DFT results

rev-vdW-DF2//r2SCAN+rVV10 run on dimerized Si(100)-(2×1) surface saturated with one H atom per dimer atom, reaction Ru(C6H6)(chd) → RuC12H14(H)* (in which its Ru-C bond parts, with what it took from the surface in brackets; Ru(C6H6)(chd) = (benzene)(1,3-cyclohexadiene)ruthenium), 1.18 nm² cell (remark: r2SCAN+rVV10 missed its lab check on barriers; a lower path may exist) finished: activation barrier relative to the adsorbed state = 1.31 eV, transition-state energy referenced to the reactants at infinite separation = 0.76 eV